Simulation summary

According to r²SCAN, tetragonal ZrCuSiP(100) [P4/nmm] (3.6 Å thick) has a mean NN distance of 2.371 Å, a distance between the top and bottom atomic planes of the slab of 2.703 Å and a shortest nearest-neighbor distance of 2.277 Å.
According to r²SCAN, rhombohedral In₂Ga₂PSb₃(11-20) [R-3m] (9.9 Å thick) has a mean NN distance of 2.700 Å, a distance between the top and bottom atomic planes of the slab of 8.185 Å and a shortest nearest-neighbor distance of 2.620 Å.
At the GGA-PBEsol level, tetragonal intermetallic MnFe₄Al₃(110) [P4/mmm] (9.9 Å thick) shows a mean NN distance of 2.397 Å, a distance between the top and bottom atomic planes of the slab of 8.655 Å and a shortest nearest-neighbor distance of 2.288 Å.
At the GGA-PBEsol level, orthorhombic iridium monoboride(010) [Pnma] (3.8 Å thick) shows a mean NN distance of 2.052 Å, a distance between the top and bottom atomic planes of the slab of 1.832 Å and a shortest nearest-neighbor distance of 2.052 Å.
According to r²SCAN, the (11-20) surface of hexagonal SrGaSi (strontium gallium silicide) [P-6m2] (16.6 Å thick) has a mean NN distance of 2.729 Å, a distance between the top and bottom atomic planes of the slab of 15.37 Å and a shortest nearest-neighbor distance of 2.386 Å.
At the r²SCAN level, the (001) surface of tetragonal CdSn₄Te₅ (cadmium tin telluride) [I4/mmm] (15.5 Å thick) shows a mean NN distance of 3.054 Å, a distance between the top and bottom atomic planes of the slab of 12.56 Å and a shortest nearest-neighbor distance of 2.986 Å.
According to GGA-PBEsol, orthorhombic intermetallic EuIrSn₂(010) [Cmcm] (11.0 Å thick) has a mean NN distance of 2.805 Å, a distance between the top and bottom atomic planes of the slab of 9.031 Å and a shortest nearest-neighbor distance of 2.696 Å.
At the r²SCAN level, hexagonal Zr₄GeC₂As(11-20) [P-6m2] (8.4 Å thick) shows a mean NN distance of 2.349 Å, a distance between the top and bottom atomic planes of the slab of 7.627 Å and a shortest nearest-neighbor distance of 2.191 Å.
According to HSE06, the (11-20) surface of Cd5S2Se3 [R3m] (4.2 Å film) has a mean NN distance of 2.518 Å, a distance between the top and bottom atomic planes of the slab of 2.678 Å and a shortest nearest-neighbor distance of 2.457 Å.
At the r²SCAN level, the (010) surface of monoclinic NiV₂Se₄ (nickel vanadium selenide) [C2/m] (5.0 Å thick) shows a mean NN distance of 2.364 Å, a distance between the top and bottom atomic planes of the slab of 4.062 Å and a shortest nearest-neighbor distance of 2.254 Å.
At the r²SCAN level, the (100) surface of Ir3Ni [I4/mmm] (9.4 Å film) shows a mean NN distance of 2.588 Å, a distance between the top and bottom atomic planes of the slab of 7.384 Å and a shortest nearest-neighbor distance of 2.543 Å.
According to HSE06, orthorhombic Cd₂HgSSe₂(010) [Cmc2₁] (11.0 Å thick) has a mean NN distance of 2.545 Å, a distance between the top and bottom atomic planes of the slab of 9.195 Å and a shortest nearest-neighbor distance of 2.406 Å.
At the r²SCAN level, tetragonal intermetallic NbNi₂(001) [I4/mmm] (3.9 Å thick) shows a mean NN distance of 2.597 Å, a distance between the top and bottom atomic planes of the slab of 2.651 Å and a shortest nearest-neighbor distance of 2.597 Å.
According to r2SCAN+D3(BJ), a freestanding sheet of α-tin monoxide (2L) has a mean NN distance of 2.222 Å, a separation of the outermost nuclei along the surface normal of 7.197 Å and a mean interlayer d-spacing of 4.860 Å.
At the GGA-PBEsol level, the (100) surface of tetragonal NpPd₂Ge₂ (neptunium palladium germanide) [I4/mmm] (8.2 Å thick) shows a mean NN distance of 2.568 Å, a distance between the top and bottom atomic planes of the slab of 6.510 Å and a shortest nearest-neighbor distance of 2.433 Å.
At the GGA-PBEsol level, a (001)-oriented film of Ta₄NbC₅ (tantalum niobium carbide) (≈9 Å thick, Ta → V substitution at the outermost Ta sites) shows a mean NN distance of 2.055 Å, a separation of the outermost nuclei along the surface normal of 6.545 Å and a nearest-neighbour distance from a substitution site to the rest of the slab of 1.941 Å.
According to r²SCAN, tetragonal Hf₄GeSi(101) [P4/mcc] (4.1 Å thick) has a mean NN distance of 2.729 Å, a distance between the top and bottom atomic planes of the slab of 2.826 Å and a shortest nearest-neighbor distance of 2.566 Å.
At the HSE06+D3 level, a freestanding sheet of monoclinic Sn₃GeS₄Se₄ [Pm] (2L) shows a mean NN distance of 2.541 Å, a separation of the outermost nuclei along the surface normal of 9.559 Å and a mean interlayer d-spacing of 6.260 Å.
According to HSE06, the (11-20) surface of Y2NiZnO6 [R-3] (10.9 Å film) has a mean NN distance of 1.932 Å, a distance between the top and bottom atomic planes of the slab of 10.07 Å and a shortest nearest-neighbor distance of 1.769 Å.
According to r²SCAN, hexagonal intermetallic Mg₃YCu₃(0001) [P6₃/m] (4.4 Å thick) has a mean NN distance of 2.713 Å, a distance between the top and bottom atomic planes of the slab of 2.579 Å and a shortest nearest-neighbor distance of 2.700 Å.
According to r2SCAN+D3(BJ), a sheet of TaMoS2Se2 [P2/m] (1 layer) has a mean NN distance of 2.467 Å, a separation of the outermost nuclei along the surface normal of 3.214 Å, a cell parameter a of 3.329 Å and a cell parameter along the b axis of 5.777 Å.
According to GGA-PBEsol, the (100) surface of tetragonal GdCoSi₃ (gadolinium cobalt silicide) [I4mm] (8.1 Å thick) has a mean NN distance of 2.350 Å, a distance between the top and bottom atomic planes of the slab of 6.239 Å and a shortest nearest-neighbor distance of 2.164 Å.
At the GGA-PBEsol level, a (010) film of Cu2SiS3 (about 11 Å thick (on the ordered crystal's own axes), with O for the outermost S) shows a mean NN distance of 1.970 Å, a separation of the outermost nuclei along the surface normal of 7.900 Å and a nearest-neighbour distance from a substitution site to the rest of the slab of 1.618 Å.
At the r²SCAN level, tetragonal intermetallic Zr₄TiZn(101) [P4/mmm] (12.0 Å thick) shows a mean NN distance of 2.970 Å, a distance between the top and bottom atomic planes of the slab of 10.98 Å and a shortest nearest-neighbor distance of 2.901 Å.
According to GGA-PBEsol, the (110) surface of CeSb [Fm-3m] (13.3 Å film) has a mean NN distance of 3.101 Å, a distance between the top and bottom atomic planes of the slab of 11.19 Å and a shortest nearest-neighbor distance of 3.045 Å.
According to r²SCAN, tetragonal intermetallic Au₈Sn(001) [I4/mmm] (4.1 Å thick) has a mean NN distance of 2.824 Å, a distance between the top and bottom atomic planes of the slab of 2.507 Å and a shortest nearest-neighbor distance of 2.803 Å.
According to r²SCAN, the (010) surface of monoclinic Cu₂I₃ (copper iodide) [Cc] (12.3 Å thick) has a mean NN distance of 2.527 Å, a distance between the top and bottom atomic planes of the slab of 10.66 Å and a shortest nearest-neighbor distance of 2.470 Å.
According to r²SCAN, orthorhombic intermetallic TiNi₅(010) [Cmmm] (21.1 Å thick) has a mean NN distance of 2.464 Å, a distance between the top and bottom atomic planes of the slab of 19.30 Å and a shortest nearest-neighbor distance of 2.439 Å.
At the r²SCAN level, orthorhombic intermetallic Au₅Ag(100) [Cmmm] (12.4 Å thick) shows a mean NN distance of 2.873 Å, a distance between the top and bottom atomic planes of the slab of 10.39 Å and a shortest nearest-neighbor distance of 2.851 Å.
At the r²SCAN level, the (100) surface of monoclinic VPd₂NiGe₂ (vanadium palladium nickel germanide) [P2₁/m] (18.6 Å thick) shows a mean NN distance of 2.480 Å, a distance between the top and bottom atomic planes of the slab of 16.56 Å and a shortest nearest-neighbor distance of 2.365 Å.
At the GGA-PBEsol level, tetragonal intermetallic Ti₃MnPd₄(110) [P4/mmm] (10.9 Å thick) shows a mean NN distance of 2.548 Å, a distance between the top and bottom atomic planes of the slab of 8.952 Å and a shortest nearest-neighbor distance of 2.464 Å.
At the GGA-PBEsol level, monoclinic intermetallic Co₂PtNi₂(001) [C2/m] (4.0 Å thick) shows a mean NN distance of 2.415 Å, a distance between the top and bottom atomic planes of the slab of 2.916 Å and a shortest nearest-neighbor distance of 2.401 Å.